orthorhombic perovskite GaLaO3, ε_biax = +1.5% in the (001) plane by r²SCAN+D4 → lowest optical phonon at the zone centre (negative if imaginary) 77.43 cm⁻¹, mean electronic relative permittivity 4.623, long-wavelength refractive index (mean over directions) 2.150